{"formula": "the gas-phase dissociation CoOF → CoO + F", "xc": "B2GP-PLYP-D3(BJ)//ωB97X-D3(BJ)", "remark": "not checked against measurements; spin-contaminated", "bond dissociation energy (BDE) at 0 K [eV]": 5.69}
{"formula": "the gas-phase dissociation BBr2I → BBr2 + I", "xc": "r2SCAN-D4//ωB97X-D3(BJ)", "remark": "not checked against measurements", "bond dissociation energy (BDE) at 0 K [eV]": 3.26}
{"formula": "gas-phase dissociation B(vinyl)2 → B(vinyl) + C2H3", "xc": "r2SCAN-D4//ωB97X-D3(BJ)", "remark": "not checked against measurements", "bond dissociation energy (BDE) at 0 K [eV]": 4.49}
{"formula": "the gas-phase dissociation MoCp(CO)3 → MoCp(CO)2 + CO", "xc": "r2SCAN-D4//ωB97X-D3(BJ)", "remark": "not checked against measurements", "bond dissociation energy (BDE) at 0 K [eV]": 2.29}
{"formula": "SnCl2(OSiH3) + Cl channel of gas-phase SnCl3(OSiH3) dissociation", "xc": "ωB97M-V//ωB97X-D3(BJ)", "remark": "not checked against measurements", "bond dissociation energy (BDE) at 0 K [eV]": 3.60}
{"formula": "the gas-phase dissociation PbF4 → PbF3 + F", "xc": "PBE0-D3(BJ)//ωB97X-D3(BJ)", "remark": "not checked against measurements", "bond dissociation energy (BDE) at 0 K [eV]": 2.87}
{"formula": "gas-phase dissociation MnCpF → MnCp + F", "xc": "r2SCAN-D4//ωB97X-D3(BJ)", "remark": "not checked against measurements", "bond dissociation energy (BDE) at 0 K [eV]": 5.39}
{"formula": "gas-phase dissociation Hf(CH2tBu)Cl3 → HfCl3 + CH2tBu", "xc": "r2SCAN-D4//ωB97X-D3(BJ)", "remark": "not checked against measurements", "bond dissociation energy (BDE) at 0 K [eV]": 3.06}
{"formula": "the gas-phase dissociation MoCl(OEt) → MoCl + OEt", "xc": "CCSD(T)//ωB97X-D3(BJ)", "remark": "not checked against measurements; a structure keeps a stray imaginary mode", "bond dissociation energy (BDE) at 0 K [eV]": 3.69}
{"formula": "the gas-phase dissociation HNiPr2 → NiPr2 + H", "case": "parent molecule: diisopropylamine", "xc": "PBE0-D3(BJ)//ωB97X-D3(BJ)", "remark": "not checked against measurements", "bond dissociation energy (BDE) at 0 K [eV]": 3.81}
{"formula": "gas-phase dissociation SnMe(OH)3 → SnMe(OH)2 + OH", "xc": "CCSD(T)//ωB97X-D3(BJ)", "remark": "not checked against measurements", "bond dissociation energy (BDE) at 0 K [eV]": 4.03}
{"formula": "the gas-phase dissociation InH(NEt2) → InH + NEt2", "xc": "ωB97M-V//ωB97X-D3(BJ)", "remark": "not checked against measurements", "bond dissociation energy (BDE) at 0 K [eV]": 1.03}